Calculated properties

At the r2SCAN+rVV10 level, SiHMe3 adsorbed on bare rutile SnO2(110) (coverage 0.78 per nm², reacted: split into SiC2H6 (on O) and CH4 (unbound), 1 Si-H and 1 Si-C bonds opened and 1 C-H bond formed) (remark: not checked against measurements; electrons probably enter the slab's conduction band, so it's sensitive to the cell and method; depends on the slab's thickness; other products may be lower) shows a reactive adsorption energy from the gas (negative if exothermic) of -3.47 eV.
At the LC-ωPBE-D3(BJ)/SMD//B3LYP-D4 with no outer waters and a literature proton hydration energy level, [Sn(C₅H₇O₂)(H₂O)₂]⁺(aq) = [Sn(C₅H₇O₂)(OH)(H₂O)](aq) + H⁺(aq) (ligand, in any protonation state: acetylacetonate) (remark: the same calculation in ωB97M-V/SMD missed its lab check; the method's mean absolute error on like measurements is 4.1 log units) shows a negative base-10 logarithm of the acid dissociation constant at 25 °C of 6.2.
According to HSE06 ΔSCF on r2SCAN geometries, an O atom (neighbours In at 2.10 Å (which has 5 O), In at 2.11 Å (6 O), In at 2.11 Å (5 O); 3.02 Å from the defect) at an O vacancy holding one H (charge -1; as H on metal; the missing O was bonded to 2 In and 1 Ga; nearest metals In at 1.9 Å, In at 2.1 Å, Ga at 2.4 Å, Ga at 3.3 Å and Ga at 3.4 Å) in In-Ga-Zn oxide (amorphous, 3:2:1 metal atomic ratio) (remark: not checked against measurements; a learned potential made the glass; it may ionize in a larger cell; metals trap two of the electrons, and in HSE06 such forms are almost never as stable as charge +1; without the cell's charged background, about 0.2 eV higher per unit of positive charge) has an E_B(O 1s) − ⟨E_B(O 1s, defect-free film)⟩ of -1.07 eV.
According to LAK on r2SCAN geometries, GaAs (F-43m) with Sn on 3.12% of the As sites (6.9×10²⁰ cm⁻³) (periodic array of neutral dopants, at the undoped r2SCAN lattice, no spin-orbit coupling) (remark: not checked against measurements) has a valence-band shift ΔE_v relative to the undoped crystal, aligned at the host cores of 0.250 eV, an unfolded spectral weight of the valence band maximum of 78 %, a VBM weight on Sn of 14 %, a ΔE_C on doping (host-core aligned) of 0.053 eV, a spectral weight retained by the conduction band edge of 87 % and a projection of the CBM state onto Sn of 0.2 %.
According to r2SCAN ΔSCF on r2SCAN+rVV10 geometries, a Ti atom (bonded to 4 O, and to 2 O of the surface) of intact adsorbed Ti(OMe)4 on a-HfO₂ with OH coverage of 6.7 nm⁻² (coverage = 0.84/nm2) (remark: its lab check passed, but had no case like this; one small patch, and a learned potential made the glass; its calibration, in a metal, may not carry over; a bond of the surface opens; less sure, as electrons probably drifted into a level that the hole pulls down; less sure for a transition metal in a compound) has a BE(Ti 2p3/2) relative to E_vac of the surface prior to adsorption (single-line experimental calibration) of 462.32 eV.
At the PBEsol on HSE06 geometries level, boron incorporated on the silicon sublattice next to carbon on the silicon site (BSi–CSi) in 4H-SiC (4H polytype, charge 0, spin 1/2, on the quasi-cubic site of Si and the quasi-cubic site of Si, about C1 symmetry, nucleus: Si with 4 C at 1.88 to 1.92 Å, 4.31 Å from the atom with the most spin) (remark: the isotropic part lacks core polarization) shows a ²⁹Si isotropic hf coupling (A_xx + A_yy + A_zz)/3 of -16.0 MHz and a b(²⁹Si) (A∥ = a + 2b) of -2.62 MHz.
At the r2SCAN ΔSCF on r2SCAN+rVV10 geometries level, a surface Rh atom (bonded to 9 Rh, and to 2 C of the adsorbate; 0.2 Å above the adsorbate-free surface's top heavy atom) beside the adsorbed product of the step Et* → CH2=CH2* + H* (earlier: Et is adsorbed alone) on adsorbate-free Rh(111) (coverage = 1.01/nm2) (remark: the product may have lower forms) shows a Rh 3d5/2 core-level binding energy relative to E_F (calibrated against one experimental peak) of 307.25 eV, a Rh 3d5/2 binding energy shift relative to the substrate peak of 0.03 eV, an initial-state term of ΔE_B(Rh 3d5/2) relative to the substrate line of -0.24 eV and a ΔBE_final(Rh 3d5/2) vs. substrate peak of 0.27 eV.
At the DFT-r2SCAN level, V_Si near the interface of HfO₂ over SiO₂ on Si₀.₇₅Ge₀.₂₅(001) biaxially strained to Si (7.3 Å into the Si0.75Ge0.25 from interface 4, the lower (001) face of Si0.75Ge0.25 against SiO2, at a site bonded to 1 Ge + 3 Si, Fermi level at the VBM of Si0.75Ge0.25, against Si) (remark: one site in one model; includes a wider rearrangement of the stack; the carrier is trapped on other atoms nearby; not checked against measurements) shows an E_form(q = +1) of 3.56 eV.